Calculated properties

Q: What does DFT-LDA give for a 2D slab of CuSnO2 in P4mm (4 layers) (remark: doubtful)?
A: The energy of cleavage is 0.4 J/m².

Task: estimate the DFT (PBE) result for LaAgCu (11-20) in P-6m2 (6.9 Å film).
Answer: DOS within ~0.2 eV of EF 1.008 states/eV per atom

Task: estimate the PET-MAD-S 1.6 (machine-learned potential) result for LiMg7 in Im-3m.
Answer: alloy formation energy referenced to the Im-3m phases of lithium and magnesium -20.76 meV per atom and νH 0.283

Q: What does DFT-LDA give for the neutral C interstitial (C_i) in rutile-type ruthenium dioxide (24-atom cell)?
A: The DOS within ~0.4 eV of EF is 0.539 states/eV per atom.

Q: What does RPBE give for the (10-10) surface of 4H-SiC in P63mc (8.0 Å film, hydrogen-capped)?
A: The CBM depth below vacuum is 2.1 eV.

Q: What does DFT (PBE) give for the (11-20) surface of KLuS2 in R-3m (4.0 Å film)?
A: The surface energy σ is 0.5 J/m².

Q: What does r2SCAN meta-GGA give for the neutral H interstitial (H_i) in titanium monosilicide in Cmmm (32-atom cell)?
A: The max. displacement of host atoms is 0.379 Å.

Task: estimate the DFT (PBE) result for PtPdCu2 in C2/m.
Answer: lowest zone-center optical phonon frequency (negative if imaginary) 105.7 cm⁻¹

Q: What does MACE-MPA-0 (machine-learned potential) give for Li2TiSiO5 in P4/nmm?
A: The V/N is 10 Å3/atom.

Task: estimate the SevenNet-0 (machine-learned potential) result for Br substituting for O (BrO) (site 2 of 3) in PZT 50/50 in I4mm (1 in 18).
Answer: substitution energy 2.8 eV

Task: estimate the SCAN result for Zr substituting for In (ZrIn) in ScInN2 in R-3m (1 in 8).
Answer: calculated maximum bandgap in the neighbourhood of the Fermi energy 1.490 eV and calculated occupied-unoccupied gap 0.000 eV

Task: estimate the r2SCAN meta-GGA result for MgAg2La in Fm-3m.
Answer: DOS within ~0.4 eV of EF 0.706 states/eV per atom